Computed values

Crystal & System & Functional & Remark & Result \\
\hline
4H-SiC & $\mathrm{Be_{Si}}$ center, 4H structure, h site of the Si sublattice, defect charge -2, 1 × 10^20 defects per cm³, scattering by free carriers omitted, mean over directions & HSE06 (partly with r²SCAN force constants) + T-matrix and Boltzmann transport & the same calculation in r2SCAN missed its lab check on dopants that give free carriers; the defect's scattering is probably a little low; the change in the bonds probably reaches beyond the atoms calculated & LTC at room temperature with the defect modelled solely by changes in interatomic force constants 347 W/m·K \\
diamond (C) & substitutional vanadium dopant, neutral charge state, 1 unpaired electron, defect concentration 1 × 10²⁰ cm⁻³ & r²SCAN + T-matrix and Boltzmann transport & this method missed its lab check; leaves out scattering by the defect's spin or reorientation; rough, as its electronic state depends on the k-points & lattice thermal conductivity at room temperature with defect scattering from the mass difference only 705 W/m·K; LTC at room temperature with the defect modelled solely by changes in interatomic force constants 570 W/m·K \\